1. V6PtSi (Pm-3): r²SCAN formation enthalpy -0.5 eV/atom